{"compound": "Fr2HCl", "space_group": "R-3m", "system": "neutral vacancy on the Fr sublattice (V(Fr)), vs. pure elements, 28 atoms/cell", "method": "DFT (r2SCAN)", "energy of formation [eV]": 3.26}
{"compound": "LaBS3", "space_group": "P21/m", "system": "(100) surface, 15.1 Å film", "method": "DFT (LDA)", "ionisation energy [eV]": 5.79}